First-principles data

Within r2SCAN meta-GGA, Ni_{Al} in wurtzite aluminum nitride (No. 186) (total magnetic moment 2 μB for q = +1 and 3 μB for q = 0) (remark: such values missed their lab check) is found to have a ħΩ (charge +1, +1/0 configuration coordinate) of 54 meV, an E_rel (q = 0, from the q = +1 geometry) of 0.49 eV, a SHR in charge state 0, from the geometry of charge state +1 of 6.6, a ħΩ (charge 0, +1/0 configuration coordinate) of 60 meV and a FWHM at 0 K of the luminescence from electron capture by a centre of charge +1 of 0.48 eV. Within HISS, Si_{P} in zinc-blende indium(III) phosphide (No. 216) (total magnetic moment 1 μB for q = 0 and 0 μB for q = -1) (remark: such values missed their lab check) is found to have a ħΩ (charge 0, 0/-1 configuration coordinate) of 15 meV, an E_rel (q = -1, from the q = 0 geometry) of 0.30 eV, a SHR in charge state -1, from the geometry of charge state 0 of 14, a ħΩ (charge -1, 0/-1 configuration coordinate) of 21 meV and a FWHM at 0 K of the luminescence from electron capture by a centre of charge 0 of 0.20 eV. Zn_{La} in hexagonal lanthana (No. 164) (total magnetic moment 3 μB for q = +2 and 2 μB for q = +1) was studied in HSE06 hybrid DFT (remark: the same atoms are lower as another defect; the spin is unsure; such values missed their lab check), where its ħΩ (charge +2, +2/+1 configuration coordinate) equals 21 meV, its E_rel (q = +1, from the q = +2 geometry) equals 1.12 eV, its SHR in charge state +1, from the geometry of charge state +2 equals 39, its ħΩ (charge +1, +2/+1 configuration coordinate) equals 24 meV and its FWHM at 0 K of the luminescence from electron capture by a centre of charge +2 equals 0.46 eV. Al_{Zr} in monoclinic zirconium dioxide (No. 14) (total magnetic moment 1 μB for q = 0 and 0 μB for q = -1) was studied in r2SCAN meta-GGA (remark: the same atoms are lower as another defect; such values missed their lab check), where its ħΩ (charge 0, 0/-1 configuration coordinate) equals 29 meV, its E_rel (q = -1, from the q = 0 geometry) equals 1.09 eV, its SHR in charge state -1, from the geometry of charge state 0 equals 24, its ħΩ (charge -1, 0/-1 configuration coordinate) equals 39 meV and its FWHM at 0 K of the luminescence from electron capture by a centre of charge 0 equals 0.57 eV.